Simulation summary

Calculations on HfSSe (S-Hf-Se upward) on HfSe₂, AbC CaB stacked heterobilayer (stacking listed bottom to top, anions in uppercase, layers strained to a common in-plane lattice constant) with HSE06-D3(BJ) on r²SCAN+rVV10 geometries (remark: not checked against measurements; sensitive to the layer spacing, which this method didn't relax) yield a relative stacking energy (AbC AbC taken as zero) of 124.77 meV per unit cell.
With HSE06-D3(BJ) on r²SCAN+rVV10 geometries, we obtain for a bilayer of ZrSSe (S-Zr-Se from the bottom) on ZrS2 in AbC CaB stacking (sites lettered from the bottom, anions in capitals, strained to a common lattice) (remark: not checked against measurements; sensitive to the layer spacing, which this method didn't relax) a relative stacking energy (AbC AbC taken as zero) of 116.49 meV per unit cell.
With rev-vdW-DF2, we obtain for a parallel bilayer of MgCl2 on PtS2 midway between AbC AbC and AbC BcA stacking (sites lettered from the bottom, anions in capitals, strained to a common lattice) (remark: not checked against measurements) a relative stacking energy (AbC AbC taken as zero) of 13.22 meV per unit cell, an interlayer separation measured between the facing planes of atoms of 3.179 Å and an out-of-plane potential difference (top minus bottom, in vacuum) of 167.5 mV.
With HSE06-D3(BJ) on r²SCAN+rVV10 geometries, we obtain for a parallel bilayer of CdI2-type ZnBr2 on SnS2 in AbC CaB stacking (sites lettered from the bottom, anions in capitals, strained to a common lattice) (remark: not checked against measurements; sensitive to the layer spacing, which this method didn't relax) a relative stacking energy (AbC AbC taken as zero) of 83.72 meV per unit cell.
Calculations on a bilayer of BiTeI (Te-Bi-I from the bottom) midway between AbC AbC and AbC BcA stacking (stacking listed bottom to top, anions in uppercase) with r²SCAN+rVV10 (remark: not checked against measurements) yield a relative stacking energy (AbC AbC taken as zero) of 22.31 meV per unit cell, an interlayer separation measured between the facing planes of atoms of 3.463 Å and an out-of-plane potential difference (top minus bottom, in vacuum) of -791.7 mV.
Calculations on SnSSe on SnS₂ with the S plane at the interface (S-Sn-Se upward), AbC BcA stacking (stacking listed bottom to top, anions in uppercase, layers strained to a common in-plane lattice constant) with HSE06-D3(BJ) on r²SCAN+rVV10 geometries (remark: not checked against measurements; sensitive to the layer spacing, which this method didn't relax) yield a relative stacking energy (AbC AbC taken as zero) of 17.44 meV per unit cell.
With DFT-LDA, we obtain for a parallel bilayer of MgBr2 on ZrSe2 midway between AbC AbC and AbC BcA stacking (sites lettered from the bottom, anions in capitals, strained to a common lattice) (remark: not checked against measurements) a relative stacking energy (AbC AbC taken as zero) of 19.84 meV per unit cell, an interlayer separation measured between the facing planes of atoms of 3.177 Å and an out-of-plane potential difference (top minus bottom, in vacuum) of 145.8 mV.
Calculations on PtSSe (S-Pt-Se upward) on PtSe₂, AbC CaB stacked heterobilayer (stacking listed bottom to top, anions in uppercase, layers strained to a common in-plane lattice constant) with DFT-LDA (remark: not checked against measurements) yield a relative stacking energy (AbC AbC taken as zero) of 205.19 meV per unit cell, an interlayer separation measured between the facing planes of atoms of 3.562 Å and an out-of-plane potential difference (top minus bottom, in vacuum) of 549.7 mV.